| Compound | Case | Theory | Remark | Defect level (+2/+1) above EV of 4H-SiC [eV] | Defect level (+1/0) above EV of 4H-SiC [eV] | Defect level (0/-2) above EV of 4H-SiC [eV] |
|---|---|---|---|---|---|---|
| C vacancy near the interface of SiO2 on 4H-SiC(11-20) | in 4H-SiC, 6.8 Å from interface 2, site coordinated by 4 Si | DFT-r2SCAN | one site in one model; the same calculation in HSE06 missed its lab check | 1.14 | 1.34 | 2.35 |